Compound	System	Theory	Remark	Soft-mode fraction of the ionic dielectric constant along c
Al-doped rutile TiO$_{2}$ with 1 Al replacing Ti and 1 interstitial H per 8 formula units	lowest-energy site configuration examined, film of (110) orientation biaxially strained to -2%, P1 space group, axes as in ideal rutile with b ≥ a	LDA	the same calculation in r2SCAN+rVV10 missed its lab check; the cell is polar, so this may be a frozen ferroelectric's response; r2SCAN+rVV10 missed a lab check of how strain shifts anatase's soft mode; undoped rutile TiO2 comes out much too soft	0.49
anatase TiO2 with 1 Al for Ti and 1 F for O in 16 formula units	lowest arrangement found, stress-free, space group Pm, the ideal anatase cell's axes a ≤ b	LDA	the same calculation in r2SCAN+rVV10 missed its lab check	0.31
anatase polymorph of TiO$_{2}$ with substitution of 1 Ti by Be and 2 O by F in every 16 formula units	most stable configuration found, fully relaxed cell, P1 symmetry, ideal anatase axes with a ≤ b	LDA	the same calculation in r2SCAN+rVV10 missed its lab check; the cell is polar, so this may be a frozen ferroelectric's response	0.25